| crystal | symmetry | case | theory | remark | result |
|---|---|---|---|---|---|
| SrCaNb2O6 | P4/mmm | - | LDA | - | DOS(E_F) 0.258 states/eV per atom |
| CdIn | Cmmm | - | RPBE | - | DOS(E_F) 0.435 states/eV per atom |
| orthorhombic AgAuHg2 | No. 25 | (001)-plane biaxial strain: -1.5% | GGA-PBE | - | DOS(E_F) 0.322 states/eV per atom |
| trigonal Al2CNTi4 | No. 164 | under 7.5 GPa pressure | LDA | - | DOS(E_F) 0.468 states/eV per atom |
| Ir2TlPb2 | P-3m1 | +2.4% uniaxial strain along [0001], other dimensions held | GGA-PBE | - | DOS(E_F) 0.353 states/eV per atom |
| zinc-blende CW | - | - | LDA | - | DOS(E_F) 0.480 states/eV per atom; mean magnitude of the group velocity on the Fermi surface 4.764 10⁵ m/s; energy per atom referenced to the WC-type structure 787.0 meV per atom |
| tetragonal BiO4V | No. 115 | under 5 GPa pressure | GGA-PBE | - | DOS(E_F) 0.236 states/eV per atom |
| tetragonal FeMnPt6 | No. 123 | under biaxial strain of +1.5% in the (100) plane, other dimensions fixed | GGA-PBEsol | doubtful | DOS(E_F) 0.786 states/eV per atom; spin polarisation near the Fermi level 2.54 % |
| orthorhombic ordered W0.5Mo0.5O2 | No. 65 | +1.5% strain along [010], no Poisson relaxation | GGA-PBE | - | DOS(E_F) 0.301 states/eV per atom; total energy per atom referenced to zero strain 4.853 meV per atom; axial stress under uniaxial loading (tensile positive) 9.076 GPa |
| SnWS2Se2 | P3m1 | - | PBE+D3(BJ) | - | DOS(E_F) 0.243 states/eV per atom |
| theta-NTa | - | - | GGA-PBE | - | DOS(E_F) 0.034 states/eV per atom |
| rhombohedral Cd5Ga3 | No. 166 | - | rSCAN | doubtful | DOS(E_F) 0.268 states/eV per atom |
| rhombohedral CGePbSi | No. 160 | at the lattice parameters of SnSiGeC | LAK | - | DOS(E_F) 0.029 states/eV per atom |
| 1T-NbTe2 | No. 164 | - | vdW-DF-C09 | - | DOS(E_F) 0.697 states/eV per atom; mean magnitude of the group velocity on the Fermi surface 4.355 10⁵ m/s |
| trigonal Ge2O5Sb2 | No. 164 | - | r2SCAN+rVV10 | - | DOS(E_F) 0.107 states/eV per atom |
| rhombohedral CuSe2V | No. 166 | at the lattice parameters of NaVSe2 | GGA-PBEsol | - | DOS(E_F) 1.199 states/eV per atom; mean magnitude of the group velocity on the Fermi surface 1.380 10⁵ m/s; spin polarisation near the Fermi level 98.10 %; maximum local spin moment 1.950 μ_B |
| Ti2Fe4SnC | P4/mmm | - | GGA-PBE | - | DOS(E_F) 0.189 states/eV per atom |
| moncheite (PtTe2) | - | - | GGA-PBE | - | DOS(E_F) 0.450 states/eV per atom |
| orthorhombic HfNTi | No. 31 | - | GGA-PBEsol | - | DOS(E_F) 0.472 states/eV per atom |
| WMo3N4 | P-6m2 | - | revPBE | - | DOS(E_F) 0.341 states/eV per atom |
| trigonal CdHfIn2O4 | No. 164 | - | PBE+D3(BJ) | doubtful | DOS(E_F) 0.204 states/eV per atom |
| rhombohedral Al7Mg | No. 166 | - | LDA | - | DOS(E_F) 0.387 states/eV per atom |
| monoclinic GeNbSi3Ti | No. 5 | uniaxial strain ∥ [100]: -0.5% | GGA-PBEsol | - | DOS(E_F) 0.259 states/eV per atom; total energy per atom referenced to zero strain 0.397 meV per atom; axial stress under uniaxial loading (tensile positive) -1.660 GPa |
| SnGe | F-43m | at 6 GPa | PW91 | - | DOS(E_F) 0.012 states/eV per atom |
| cubic TaZn2 | No. 227 | uniaxial strain ∥ [111]: +0.5% | GGA-PBEsol | - | DOS(E_F) 0.366 states/eV per atom; total energy per atom referenced to zero strain 0.286 meV per atom; axial stress under uniaxial loading (tensile positive) 1.278 GPa |
| tetragonal Cl4CrCs2 | No. 139 | - | GGA-PBE | - | DOS(E_F) 0.122 states/eV per atom; spin polarisation near the Fermi level 100 %; maximum local spin moment 3.392 μ_B |
| tetragonal O6PbRu2Zr | No. 123 | - | LDA | doubtful | DOS(E_F) 0.737 states/eV per atom |
| monoclinic NiS2Se2Ti2 | No. 12 | - | revPBE | - | DOS(E_F) 0.313 states/eV per atom |
| trigonal Ga2Ge2Te5 | No. 164 | - | LDA (VWN) | - | DOS(E_F) 0.429 states/eV per atom |
| RhCo | P-6m2 | - | GGA-PBEsol | - | DOS(E_F) 1.186 states/eV per atom; mean magnitude of the group velocity on the Fermi surface 3.498 10⁵ m/s; spin polarisation near the Fermi level -5.62 %; maximum local spin moment 1.853 μ_B |
| SnMoSe4 | P-6m2 | at 6 GPa | rev-vdW-DF2 | - | DOS(E_F) 0.331 states/eV per atom |
| trigonal Bi2S3Sb | No. 164 | under 2 GPa pressure | LDA | doubtful | DOS(E_F) 0.497 states/eV per atom |